Calculated properties

At the HSE06 on r²SCAN geometries level, an O atom (bonded to 1 Ga and 3 Zn; 3.51 Å from the defect) at interstitial H (charge +1; as a hydroxyl; nearest metals Ga at 2.4 Å, Zn at 2.4 Å, Zn at 2.5 Å, Zn at 2.9 Å and Zn at 3.0 Å) in amorphous GaZnO_x (Ga/Zn = 1/2) (remark: such values missed their lab check; a learned potential made the glass; includes a lasting rearrangement of the glass) shows a ¹⁷O quadrupole coupling constant (C_Q) of 2.39 MHz.
At the LAK on r²SCAN geometries level, an O atom (bonded to 1 In, 1 Ga and 2 Zn; 3.59 Å from the defect) at interstitial H (charge -1; as H on metal; nearest metals In at 1.8 Å, Ga at 1.9 Å, Zn at 2.5 Å, Zn at 3.2 Å and In at 3.3 Å) in amorphous 2:1:3 indium-gallium-zinc oxide (remark: such values missed their lab check; a learned potential made the glass; usually not the lowest form at this charge; includes a lasting rearrangement of the glass) shows a ¹⁷O quadrupole coupling constant (C_Q) of 3.20 MHz.
According to r2SCAN, an O atom (of a hydroxyl; neighbours In at 2.19 Å (which has 6 O), In at 2.20 Å (4 O); H at 0.992 Å; 0.99 Å from the defect) at interstitial H (charge -1; as a hydroxyl; nearest metals In at 2.7 Å, In at 2.8 Å, In at 2.8 Å, In at 3.0 Å and In at 3.0 Å) in amorphous 10:1:1 indium-gallium-zinc oxide (remark: such values missed their lab check; a learned potential made the glass; metals trap two of the electrons, and in HSE06 such forms are almost never as stable as charge +1; includes a lasting rearrangement of the glass; the sign means little, as η is near 1) has a ¹⁷O quadrupole coupling constant (C_Q) of 5.01 MHz and an asymmetry parameter η of the electric field gradient tensor of 0.93.
At the LAK on r²SCAN geometries level, an O atom (bonded to 2 In and 2 Zn; 2.85 Å from the defect) at interstitial H (charge -1; as H on metal; nearest metals In at 1.9 Å, Zn at 2.0 Å, In at 2.2 Å, In at 3.2 Å and In at 3.2 Å) in amorphous InZnO_x (In/Zn = 1/2) (remark: such values missed their lab check; a learned potential made the glass; usually not the lowest form at this charge) shows a ¹⁷O quadrupole coupling constant (C_Q) of -2.35 MHz.
According to r2SCAN, an O atom (bonded to 1 In, 1 Ga and 2 Zn; 2.94 Å from the defect) at interstitial H (charge -1; as H on metal; nearest metals In at 1.9 Å, In at 2.2 Å, Ga at 2.8 Å, Zn at 2.9 Å and In at 2.9 Å) in amorphous 3:1:1 indium-gallium-zinc oxide (remark: such values missed their lab check; a learned potential made the glass; usually not the lowest form at this charge) has a ¹⁷O quadrupole coupling constant (C_Q) of 1.38 MHz and an asymmetry parameter η of the electric field gradient tensor of 0.84.
At the HSE06 on r²SCAN geometries level, an O atom (bonded to 4 In; 2.60 Å from the defect) at an O vacancy holding two H (charge +2; as one H on metal and a hydroxyl; the missing O was bonded to 4 In; nearest metals In at 2.1 Å, In at 2.1 Å, In at 2.4 Å, In at 2.6 Å and In at 3.5 Å) in In2O3 (amorphous) (remark: such values missed their lab check; a learned potential made the glass) shows a ¹⁷O quadrupole coupling constant (C_Q) of 2.35 MHz.
At the r2SCAN level, an O atom (bonded to 2 Ga and 1 Zn; 3.32 Å from the defect) at an O vacancy with one H 2.5 Å away (charge -1; as H on metal; the missing O was bonded to 1 Ga and 3 Zn; the metals nearest to the vacant site are Ga at 1.6 Å, Zn at 1.6 Å, Zn at 1.7 Å, Zn at 2.5 Å and Ga at 3.2 Å) in amorphous GaZnO_x (Ga/Zn = 1/5) (remark: such values missed their lab check; a learned potential made the glass; metals trap two of the electrons, and in HSE06 such forms are almost never as stable as charge +1) shows a ¹⁷O quadrupole coupling constant (C_Q) of 4.92 MHz and an asymmetry parameter η of the electric field gradient tensor of 0.48.
According to HSE06 on r²SCAN geometries, an O atom (bonded to 2 Ga and 2 Zn; 3.80 Å from the defect) at an O vacancy with one H 2.5 Å away (charge -1; as H on metal; the missing O was bonded to 2 In, 1 Ga and 1 Zn; the metals nearest to the vacant site are In at 1.8 Å, In at 1.9 Å, Ga at 2.3 Å, Zn at 2.5 Å and Zn at 3.7 Å) in amorphous 1:3:2 indium-gallium-zinc oxide (remark: such values missed their lab check; a learned potential made the glass; metals trap two of the electrons, and in HSE06 such forms are almost never as stable as charge +1; the sign means little, as η is near 1) has a ¹⁷O quadrupole coupling constant (C_Q) of -3.00 MHz.